First-principles data

We ran r2SCAN+rVV10 with HSE06 band edges on a $\mathrm{Va_{C}}$ center in triclinic C$_{18}$H$_{15}$CrNO$_{3}$ in P$\bar{1}$, #2 (site 2i at 0.01 0.17 0.91) and found that its unpaired-electron count n$_{unp}$ at a net charge of 0 is 0.00, its unpaired-electron count n$_{unp}$ at a net charge of -1 is 1 and its unpaired-electron count n$_{unp}$ at a net charge of -2 is 0.00. We ran r2SCAN with HSE06 band edges on a $\mathrm{Va_{S}}$ center in tetragonal SnMgAg$_{2}$S$_{4}$ in I$\bar{4}$, #82 (remark: further charges may be stable) and found that its unpaired-electron count n$_{unp}$ at a net charge of +2 is 0.00, its unpaired-electron count n$_{unp}$ at a net charge of +1 is 1 and its unpaired-electron count n$_{unp}$ at a net charge of 0 is 0.00.